Computed values

Within DFT (r2SCAN), an O atom (bonded to 3 In and 1 Ga; 3.02 Å from the defect) at an O vacancy holding two H (charge +2; as one H on metal and a hydroxyl; the missing O was bonded to 2 Ga and 1 Zn; nearest metals Ga at 1.8 Å, Zn at 1.9 Å, Ga at 2.8 Å, Ga at 3.2 Å and In at 3.5 Å) in a-In–Ga–Zn–O with cation ratio In:Ga:Zn = 10:1:1 (remark: such values missed their lab check; a learned potential made the glass) is found to have a ¹⁷O NMR quadrupolar coupling parameter C_Q of -2.34 MHz and an asymmetry ηQ of the quadrupole coupling tensor of 0.58.
Within LAK on r²SCAN geometries, an O atom (bonded to 2 In, 1 Ga and 1 Zn; 3.11 Å from the defect) at interstitial H (charge -1; as H on metal; nearest metals Zn at 1.6 Å, In at 2.4 Å, Ga at 2.9 Å, In at 3.0 Å and In at 3.0 Å) in amorphous In-Ga-Zn oxide (In:Ga:Zn = 4:1:1) (remark: such values missed their lab check; a learned potential made the glass; usually not the lowest form at this charge) is found to have a ¹⁷O NMR quadrupolar coupling parameter C_Q of 2.39 MHz.
Within LAK on r²SCAN geometries, an O atom (bonded to 2 In and 1 Ga at 1.79 to 2.23 Å) in In-Ga-O in the amorphous phase (In:Ga at. ratio 1:2) (pristine, quenched model 4) (remark: such values missed their lab check; a learned potential made the glass) is found to have a ¹⁷O NMR quadrupolar coupling parameter C_Q of 4.86 MHz.
An O atom (bonded to 1 In and 2 Ga; 2.84 Å from the defect) at interstitial H (charge -1; as H on metal; nearest metals Ga at 1.6 Å, In at 2.0 Å, In at 3.3 Å, Ga at 3.4 Å and Ga at 3.5 Å) in amorphous In-Ga oxide (In:Ga = 1:5) was studied in HSE06 on r²SCAN geometries (remark: such values missed their lab check; a learned potential made the glass; usually not the lowest form at this charge), where its ¹⁷O NMR quadrupolar coupling parameter C_Q equals 5.43 MHz.
Within r²SCAN with semicore states, an O atom (bonded to 1 In and 3 Zn at 1.93 to 2.24 Å) in amorphous In-Zn oxide (In:Zn = 2:1) (defect-free, quenched sample 6) (remark: such values missed their lab check; a learned potential made the glass) is found to have a ¹⁷O NMR quadrupolar coupling parameter C_Q of 1.20 MHz.
An O atom (bonded to 1 In and 2 Ga; 3.30 Å from the defect) at interstitial H (charge +1; as a hydroxyl; nearest metals In at 2.5 Å, In at 2.7 Å, In at 2.7 Å, In at 2.8 Å and In at 2.9 Å) in In-Ga-O in the amorphous phase (In:Ga at. ratio 2:1) was studied in LAK on r²SCAN geometries (remark: such values missed their lab check; a learned potential made the glass), where its ¹⁷O NMR quadrupolar coupling parameter C_Q equals 4.93 MHz.
Within LAK on r²SCAN geometries, an O atom (bonded to 2 In and 1 Zn at 1.88 to 2.05 Å) in In-Zn-O in the amorphous phase (In:Zn at. ratio 1:2) (pristine, quenched model 4) (remark: such values missed their lab check; a learned potential made the glass) is found to have a ¹⁷O NMR quadrupolar coupling parameter C_Q of 3.91 MHz.
Within DFT (r2SCAN), an O atom (bonded to 1 In and 3 Zn; 3.64 Å from the defect) at interstitial H (charge -1; as H on metal; nearest metals Zn at 1.7 Å, Ga at 1.9 Å, Zn at 2.4 Å, Ga at 2.5 Å and In at 3.4 Å) in a-In–Ga–Zn–O with cation ratio In:Ga:Zn = 1:2:1 (remark: such values missed their lab check; a learned potential made the glass; usually not the lowest form at this charge) is found to have a ¹⁷O NMR quadrupolar coupling parameter C_Q of -2.44 MHz and an asymmetry ηQ of the quadrupole coupling tensor of 0.47.
Within LAK on r²SCAN geometries, an O atom (bonded to 1 Ga and 3 Zn at 1.87 to 2.12 Å) in Ga-Zn-O in the amorphous phase (Ga:Zn at. ratio 1:5) (pristine, quenched model 5) (remark: such values missed their lab check; a learned potential made the glass) is found to have a ¹⁷O NMR quadrupolar coupling parameter C_Q of -2.88 MHz.
Within HSE06 on r²SCAN geometries, an O atom (bonded to 4 In; 3.71 Å from the defect) at an O vacancy holding two H (charge +2; as one H on metal and a hydroxyl; the missing O was bonded to 2 In and 1 Zn; nearest metals Zn at 1.8 Å, In at 2.2 Å, In at 2.5 Å, In at 3.4 Å and In at 3.4 Å) in In-Zn-O in the amorphous phase (In:Zn at. ratio 5:1) (remark: such values missed their lab check; a learned potential made the glass) is found to have a ¹⁷O NMR quadrupolar coupling parameter C_Q of 2.77 MHz.
Within DFT (r2SCAN), an O atom (bonded to 2 In and 1 Ga; 2.90 Å from the defect) at an O vacancy (charge 0; the missing O was bonded to 1 In, 1 Ga and 2 Zn; nearest metals Ga at 1.7 Å, Zn at 2.0 Å, In at 2.4 Å, Zn at 2.5 Å and Ga at 3.2 Å) in amorphous In-Ga-Zn oxide (In:Ga:Zn = 3:2:1) (remark: such values missed their lab check; a learned potential made the glass) is found to have a ¹⁷O NMR quadrupolar coupling parameter C_Q of 5.10 MHz and an asymmetry ηQ of the quadrupole coupling tensor of 0.50.
An O atom (bonded to 3 Ga; 3.83 Å from the defect) at interstitial H (charge -1; as H on metal; nearest metals Ga at 1.5 Å, Zn at 2.2 Å, Ga at 2.7 Å, Ga at 3.0 Å and Ga at 3.3 Å) in Ga-Zn-O in the amorphous phase (Ga:Zn at. ratio 5:1) was studied in LAK on r²SCAN geometries (remark: such values missed their lab check; a learned potential made the glass; usually not the lowest form at this charge; includes a lasting rearrangement of the glass), where its ¹⁷O NMR quadrupolar coupling parameter C_Q equals 5.13 MHz.